Simulation summary

GeMoTe3, sheet
functional: PBE
remark: not the ground state; doubtful: a missing or small moment may come from starting with too little spin, or none
ionization energy: 4.48 eV

GeSb2S4, 2D slab
functional: HSE06@PBE
remark: doubtful
ionization energy: 6.07 eV

WSeTe, sheet, +4.5% biaxial strain in its plane
functional: PBEsol
remark: doubtful
ionization energy: 4.70 eV

In2S3, 2D slab
functional: TPSS
ionization energy: 5.93 eV

MnSb2F12, 2D slab, +0.75% uniaxial strain in its plane, at right angles to a shortest lattice vector
functional: r2SCAN
ionization energy: 8.54 eV

MoSe2, 2D slab, on the lattice of MoS2
functional: RPBE
ionization energy: 5.14 eV

KBiCl4, 2D slab
functional: PBE
ionization energy: 7.41 eV

H4MgCdO4, sheet, +4% biaxial strain in its plane
functional: PBEsol
ionization energy: 4.32 eV

ZrPtS4, sheet
functional: PBEsol
ionization energy: 5.91 eV

GeBi2Te4, 2D slab
functional: SCAN
remark: doubtful
ionization energy: 5.39 eV

Sn2SSe, sheet
functional: rev-vdW-DF2
remark: doubtful
ionization energy: 4.56 eV

SnHgSeTe, 2D slab
functional: LDA
remark: doubtful
ionization energy: 4.67 eV

P, sheet
functional: r2SCAN
ionization energy: 6.40 eV

GeSe2, sheet, +3.2% biaxial strain in its plane
functional: revTPSS
ionization energy: 5.96 eV

ScSbSeSTe, 2D slab, +2% biaxial strain in its plane
functional: PBE
remark: doubtful
ionization energy: 6.14 eV

CdF2, 2D slab, +3% biaxial strain in its plane
functional: PBE
ionization energy: 8.62 eV

SnGeBi4Te8, 2D slab
functional: r2SCAN
ionization energy: 5.11 eV

Sn2PtSSe5, sheet
functional: LDA
remark: doubtful
ionization energy: 5.88 eV

BiTeI, sheet
functional: PW91
remark: doubtful
ionization energy: 5.71 eV

SnGeS2, 2D slab, +1.5% uniaxial strain in its plane, at right angles to a shortest lattice vector, other dimensions held
functional: HSE06@PBE
ionization energy: 5.17 eV

SnS, 2D slab
functional: PBE
ionization energy: 4.63 eV

InS, sheet, +2.4% uniaxial strain along a shortest lattice vector, other dimensions held
functional: AM05
ionization energy: 6.23 eV

SnCdS2, 2D slab, on the lattice of SnCdSe2
functional: vdW-DF-cx
remark: doubtful
ionization energy: 5.88 eV

MoS2, 2D slab, +3% uniaxial strain along a shortest lattice vector
functional: r2SCAN
ionization energy: 6.01 eV